Computed values

formula	symmetry	theory	result
Au8Zn3In2	Cmmm	DFT-r2SCAN	D(EF) with spin-orbit interaction 0.36 per eV per atom
La3 S7 Sc2	C2/m	DFT-r2SCAN	formation enthalpy -2.4 eV/atom